Computed values

r2SCAN meta-GGA gives a Ba2MgAsP(010) slab (Cmc21) a surface energy per unit area of 0.67 J m-2.